Computed values

With PBEsol, we obtain for NbPt3 in I4/mmm a bulk resistivity at room temperature of 16 μΩ·cm.
Calculations on CMoNTa in P31m with PBEsol yield a bulk resistivity at room temperature of 33 μΩ·cm.
Calculations on CaGa2Pt2Sc in P-3m1 with r2SCAN yield a bulk resistivity at room temperature of 23 μΩ·cm.
With PBEsol, we obtain for MoPd4W in P4/mmm (remark: doubtful) a bulk resistivity at room temperature of 11 μΩ·cm.
With r2SCAN, we obtain for CSc3 in R-3c (remark: doubtful) a bulk resistivity at room temperature of 317 μΩ·cm.
Calculations on C3NTa6 in R3 with PBEsol yield a bulk resistivity at room temperature of 67 μΩ·cm.
Calculations on Nb6PdTa in I4/mmm with PBEsol yield a bulk resistivity at room temperature of 25 μΩ·cm.
Calculations on BNiTa in Cmcm with PBEsol yield a bulk resistivity at room temperature of 20 μΩ·cm.
Calculations on SrMgCu2Si2 in P-3m1 (on the lattice of SrMgPt2Si2) with PBEsol yield a bulk resistivity at room temperature of 20 μΩ·cm.
Calculations on CdHf4Rh in P4/mmm (on the lattice of Hf4RhIn) with PBEsol yield a bulk resistivity at room temperature of 36 μΩ·cm.
With PBEsol, we obtain for Au3TaZn2 in P4/mmm a bulk resistivity at room temperature of 11 μΩ·cm.
Calculations on BaSi2 in P6_3/mmc (on the lattice of SrSi2) with PBEsol yield a bulk resistivity at room temperature of 27 μΩ·cm.
Calculations on Mo2Nb4Ru3 in P-3m1 with PBEsol yield a bulk resistivity at room temperature of 61 μΩ·cm.
Calculations on AlCuPtRh in P4_2/mmc with r2SCAN yield a bulk resistivity at room temperature of 10 μΩ·cm.
With r2SCAN, we obtain for GeRh3Sc2 in R-3m a bulk resistivity at room temperature of 47 μΩ·cm.
Calculations on AuHfZn2 in F-43m (on the lattice of HfPdZn2) with r2SCAN yield a bulk resistivity at room temperature of 28 μΩ·cm.
With r2SCAN, we obtain for CuLuY2 in P4/mmm (on the lattice of LaY2Cu) a bulk resistivity at room temperature of 99 μΩ·cm.
With r2SCAN, we obtain for Cd2InN in R-3m a bulk resistivity at room temperature of 43 μΩ·cm.
With r2SCAN, we obtain for Al10NbTa in P312 a bulk resistivity at room temperature of 44 μΩ·cm.
With PBEsol, we obtain for Ag (+3% biaxial strain in the (111) plane, other dimensions held) a bulk resistivity at room temperature of 2 μΩ·cm. Experimentally, unstrained Ag (Fm-3m) has a resistivity of 1.62 μΩ cm (bulk).
Calculations on InOY2Zr in P4/mmm with PBEsol yield a bulk resistivity at room temperature of 48 μΩ·cm.
Calculations on V4AuC2S in P-6m2 with PBEsol yield a bulk resistivity at room temperature of 41 μΩ·cm.
Calculations on NbSi4Ti3 in Pm with r2SCAN yield a bulk resistivity at room temperature of 32 μΩ·cm.
Calculations on Al2PdY in Cmcm with PBEsol yield a bulk resistivity at room temperature of 30 μΩ·cm.
With r2SCAN, we obtain for NbSnTi2 in Ama2 (on the lattice of Ti2VSn) (remark: doubtful) a bulk resistivity at room temperature of 126 μΩ·cm.
Calculations on Al3CuGa2Y3 in P-62m with PBEsol yield a bulk resistivity at room temperature of 45 μΩ·cm.
With PBEsol, we obtain for MgSc2Ag in Fm-3m a bulk resistivity at room temperature of 37 μΩ·cm.
With PBEsol, we obtain for C5Ta2W3 in P-6m2 (on the lattice of W3Mo2C5) a bulk resistivity at room temperature of 23 μΩ·cm.
Calculations on Ti2IrCu5 in C222 with PBEsol yield a bulk resistivity at room temperature of 40 μΩ·cm.
Calculations on Ag3Au3Sn2 in P-6m2 with PBEsol yield a bulk resistivity at room temperature of 17 μΩ·cm.
Calculations on N4Ta2TiZr in P3m1 with PBEsol yield a bulk resistivity at room temperature of 46 μΩ·cm.
With PBEsol, we obtain for Ga4ScTi2 in I4/mmm a bulk resistivity at room temperature of 32 μΩ·cm.